Within r2SCAN meta-GGA, TaNbVC2 (R3m, no. 160) (uniaxial strain ∥ [0001]: +1.5%) is found to have a length of lattice vector a of 3.081 Å, a unit-cell parameter c of 21.98 Å, a density of 9.614 g/cm3, an average nearest-neighbor distance of 2.147 Å, a shortest bond length from Ta to its first coordination sphere of 2.148 Å and a maximum first-shell bond length around tantalum of 2.148 Å. Pb4Te3S (Cmmm) was studied in GGA-PBE, where its length of lattice vector a equals 7.812 Å, its lattice parameter b equals 11.77 Å, its unit-cell parameter c equals 10.88 Å, its density equals 8.252 g/cm3 and its average nearest-neighbor distance equals 3.129 Å. Ti2Co3Pt3 (P6_3/mmc, no. 194) was studied in GGA-PBE, where its length of lattice vector a equals 5.406 Å and its unit-cell parameter c equals 8.683 Å. Within GGA-PBEsol, InGa5N6 (P3m1, no. 156) is found to have a length of lattice vector a of 3.236 Å, a unit-cell parameter c of 15.90 Å, a density of 6.305 g/cm3 and an average nearest-neighbor distance of 1.958 Å. Within GGA-PBE, Fe3TeO6 (R3, no. 146) (uniaxial strain ∥ [0001]: +0.75%) is found to have a length of lattice vector a of 5.279 Å, a unit-cell parameter c of 14.14 Å, a density of 5.711 g/cm3, an average nearest-neighbor distance of 2.009 Å, a shortest bond length from Fe to its first coordination sphere of 1.963 Å and a maximum first-shell bond length around iron of 2.158 Å. Ga2SeS (P3m1, no. 156) (uniaxial strain ∥ [11-20]: +2%) was studied in PBE+D3(BJ), where its length of lattice vector a equals 3.700 Å, its unit-cell parameter c equals 31.10 Å, its density equals 4.459 g/cm3, its average nearest-neighbor distance equals 2.416 Å, its shortest bond length from S to its first coordination sphere equals 2.377 Å and its maximum first-shell bond length around sulfur equals 2.393 Å. Within GGA-PBE, Mg6ZnS7 (R-3m, no. 166) (uniaxial strain ∥ [0001]: +1.5%) is found to have a length of lattice vector a of 3.672 Å, a unit-cell parameter c of 64.02 Å, a density of 2.903 g/cm3, an average nearest-neighbor distance of 2.607 Å, a shortest bond length from Mg to its first coordination sphere of 2.615 Å and a maximum first-shell bond length around magnesium of 2.625 Å. NbRuCo (Imma, no. 74) ((100) biaxial strain, ε = -2%) was studied in GGA-PBEsol, where its length of lattice vector a equals 4.878 Å, its lattice parameter b equals 4.881 Å, its unit-cell parameter c equals 6.761 Å, its density equals 10.44 g/cm3, its average nearest-neighbor distance equals 2.540 Å and its shortest bond length from Co to its first coordination sphere equals 2.415 Å.